{"formula": "ZrNiAs", "sg": "Cmcm", "case": "-1.6% biaxial strain in the (001) plane", "xc": "r2SCAN+D3(BJ)", "density of states within about 0.2 eV of the Fermi energy [states/eV per atom]": 0.626, "energy difference ΔE with respect to the unstrained lattice [meV per atom]": 5.186, "average in-plane normal stress (+ tensile, − compressive) [GPa]": -3.162}
{"formula": "TiCr2S6", "sg": "C2/m", "case": "+0.75% uniaxial strain along [010]", "xc": "TASK", "density of states within about 0.2 eV of the Fermi energy [states/eV per atom]": 0.389, "near-EF spin polarization [%]": 55.97, "maximum atom-resolved spin moment [Bohr magnetons]": 3.026}
{"formula": "TaMoNiAl", "sg": "F-43m", "xc": "WC", "density of states within about 0.2 eV of the Fermi energy [states/eV per atom]": 0.489, "average Fermi velocity [10⁵ m/s]": 2.336}
{"formula": "CoPtIr2Si5", "sg": "P3m1", "xc": "DFT-HSE06", "density of states within about 0.2 eV of the Fermi energy [states/eV per atom]": 0.304}
{"formula": "Ti2Se3", "sg": "R-3m", "case": "-1% uniaxial strain along [11-20]", "xc": "r2SCAN+rVV10+SOC", "density of states within about 0.2 eV of the Fermi energy [states/eV per atom]": 0.860}
{"formula": "TiPtGe", "sg": "P4/nmm", "case": "+1.5% biaxial strain in the (001) plane", "xc": "LDA (VWN)", "density of states within about 0.2 eV of the Fermi energy [states/eV per atom]": 0.380}
{"formula": "Co3Si2", "sg": "R-3m", "xc": "DFT-r2SCAN", "density of states within about 0.2 eV of the Fermi energy [states/eV per atom]": 0.583, "near-EF spin polarization [%]": -49.48, "maximum atom-resolved spin moment [Bohr magnetons]": 0.562}
{"formula": "CaLa2Ag6", "sg": "P6/mmm", "case": "-2.4% uniaxial strain along [11-20]", "xc": "DFT-HSE06", "density of states within about 0.2 eV of the Fermi energy [states/eV per atom]": 0.591, "energy difference ΔE with respect to the unstrained lattice [meV per atom]": 0.945, "axial stress under uniaxial loading (tensile positive) [GPa]": -0.733}
{"formula": "MoPd", "sg": "Pmma", "case": "+3% biaxial strain in the (100) plane", "xc": "DFT-PBEsol", "density of states within about 0.2 eV of the Fermi energy [states/eV per atom]": 0.848, "average Fermi velocity [10⁵ m/s]": 3.436, "energy difference ΔE with respect to the unstrained lattice [meV per atom]": 36.60, "average in-plane normal stress (+ tensile, − compressive) [GPa]": 12.34}
{"formula": "LuSe3", "sg": "Cmcm", "xc": "vdW-DF2", "density of states within about 0.2 eV of the Fermi energy [states/eV per atom]": 0.178}
{"formula": "Ti4WCo", "sg": "Cmmm", "xc": "DFT-r2SCAN", "density of states within about 0.2 eV of the Fermi energy [states/eV per atom]": 1.430, "VRH shear modulus G [GPa]": 48.29, "VRH Young's modulus [GPa]": 130.8, "ν (Hill average)": 0.354, "polycrystalline P-wave velocity [km/s]": 5.223, "transverse elastic wave velocity in the polycrystal [km/s]": 2.480}
{"formula": "Hf2NbSe3Te3", "sg": "P3m1", "case": "+2% biaxial strain in the (0001) plane, other dimensions held", "xc": "DFT-HSE06", "density of states within about 0.2 eV of the Fermi energy [states/eV per atom]": 0.310}
{"formula": "MoAs2", "sg": "C2/m", "case": "+1.2% biaxial strain in the (001) plane", "xc": "DFT-r2SCAN", "density of states within about 0.2 eV of the Fermi energy [states/eV per atom]": 0.367, "energy difference ΔE with respect to the unstrained lattice [meV per atom]": 4.217, "average in-plane normal stress (+ tensile, − compressive) [GPa]": 3.229}
{"formula": "Sn2GePb5", "sg": "Amm2", "xc": "rSCAN", "density of states within about 0.2 eV of the Fermi energy [states/eV per atom]": 0.182}
{"formula": "Be2Ge", "sg": "Fm-3m", "xc": "rSCAN", "density of states within about 0.2 eV of the Fermi energy [states/eV per atom]": 0.070}
{"formula": "SrNiMnGe2", "sg": "I-4m2", "case": "-1.5% biaxial strain in the (110) plane, other dimensions held", "xc": "DFT-PBEsol", "density of states within about 0.2 eV of the Fermi energy [states/eV per atom]": 0.700, "near-EF spin polarization [%]": 8.64, "maximum atom-resolved spin moment [Bohr magnetons]": 2.613, "energy difference ΔE with respect to the unstrained lattice [meV per atom]": 4.889, "average in-plane normal stress (+ tensile, − compressive) [GPa]": -2.786}
{"formula": "Ni2PdIn2", "sg": "P3m1", "case": "on the lattice of Ni2CuIn2", "xc": "DFT-HSE06", "density of states within about 0.2 eV of the Fermi energy [states/eV per atom]": 0.373, "VRH shear modulus G [GPa]": 41.65, "VRH Young's modulus [GPa]": 113.5, "elastic tensor component C11 [GPa]": 189.6, "elastic tensor component C12 [GPa]": 119.1, "elastic tensor component C13 [GPa]": 85.75}
{"formula": "Ge2SiC2", "sg": "C2/m", "xc": "SOGGA", "density of states within about 0.2 eV of the Fermi energy [states/eV per atom]": 0.246}
{"formula": "MgIn2SnN4", "sg": "Pmm2", "xc": "vdW-DF3-opt1", "density of states within about 0.2 eV of the Fermi energy [states/eV per atom]": 0.038}
{"formula": "In2Ga2Sn3", "sg": "P-1", "xc": "DFT-r2SCAN", "density of states within about 0.2 eV of the Fermi energy [states/eV per atom]": 0.383}
{"formula": "InBiS2", "sg": "C2/m", "case": "at 1.5 GPa", "xc": "r2SCAN-L", "density of states within about 0.2 eV of the Fermi energy [states/eV per atom]": 0.137}
{"formula": "Cu5Ge", "sg": "R32", "case": "-0.75% uniaxial strain along [11-20]", "xc": "DFT-PBEsol", "density of states within about 0.2 eV of the Fermi energy [states/eV per atom]": 0.277, "energy difference ΔE with respect to the unstrained lattice [meV per atom]": 0.246, "axial stress under uniaxial loading (tensile positive) [GPa]": -0.921}
{"formula": "VSSe", "sg": "P63mc", "xc": "TASK", "remark": "not the ground state; doubtful", "density of states within about 0.2 eV of the Fermi energy [states/eV per atom]": 0.792}
{"formula": "Cd2Al2O4Se", "sg": "P-3m1", "xc": "HSE06+D3(BJ)", "density of states within about 0.2 eV of the Fermi energy [states/eV per atom]": 0.042}